{"compound": "Ga4GeSb2Te", "space_group": "I-42m", "system": "temperature: 600, carriers: electrons, doping: 19", "method": "AMSET, without screening, in r2SCAN with spin-orbit coupling", "n-type Seebeck coefficient S (10¹⁹ cm⁻³, 600 K, AMSET) [μV K⁻¹]": -202}
{"compound": "Cu2Ta4O11", "space_group": "C2/c", "method": "strained cells' levels (r2SCAN, without spin-orbit coupling)", "valence-band deformation potential [eV]": 1.6}
{"compound": "Hf₂Cr₂C₃", "space_group": "No. 12", "method": "DFT (r2SCAN)", "computed band gap [eV]": 0.00}
{"compound": "AgCd2InS4", "space_group": "Cm", "method": "r2SCAN+rVV10", "κ_L along a at 300 K (BTE, r2SCAN) [W/m·K]": 0.96, "b-axis lattice thermal conductivity at 300 K from the Boltzmann transport equation with r2SCAN [W/m·K]": 1.50, "κ_ph ∥ c (300 K, BTE, r2SCAN) [W/m·K]": 0.96, "phonon MFP at 50% of cumulative κ_L at 300 K from the Boltzmann transport equation with r2SCAN [nm]": 7.0, "κ_L (avg., isotopically pure, 300 K, r2SCAN-BTE) [W/m·K]": 1.14, "Γ_4ph/Γ_total of heat-carrying phonons at 300 K (r2SCAN, BTE) [%]": 36.6}
{"compound": "TiCrIr2B2", "space_group": "P-62m", "method": "r2SCAN, with independent particles", "k (film, λ = 193 nm)": 2.25, "film refractive index at 193 nm": 1.55, "film thickness required to reach an optical density of 3 at 193 nm [nm]": 48}
{"compound": "ScV₂O₆", "space_group": "No. 4", "method": "r2SCAN+U", "shear modulus G [GPa]": 73, "Young's modulus (Y) [GPa]": 190}
{"compound": "half-Heusler GdPdBi", "method": "DFT (r2SCAN)", "V/N [Å³/atom]": 25.4}
{"compound": "Ag2CdSiSe2S2", "space_group": "C2", "method": "r2SCAN+rVV10", "total magnetic moment per atom [μ_B/atom]": 0.00}
{"compound": "Ba2CaCu2HgO6", "space_group": "P4/mmm", "system": "(110) surface", "method": "DFT (r2SCAN)", "surface formation energy [J m-2]": 0.89}
{"compound": "Nb₃NiSi₃(113) slab", "space_group": "No. 12", "system": "without spin polarization", "method": "DFT (r2SCAN)", "work function φ [eV]": 4.64}
{"compound": "Ba2Au3Zn", "space_group": "Imm2", "method": "r2SCAN+rVV10", "formation energy [eV per atom]": -0.67}
{"compound": "gurimite (Ba₃V₂O₈)", "method": "r2SCAN+rVV10", "calculated density [g/cc]": 5.24, "E_compound − E_competing phases [meV per atom]": -151, "cohesive energy E_c [eV per atom]": 6.21, "observed": "density = 5.14 g/cm³"}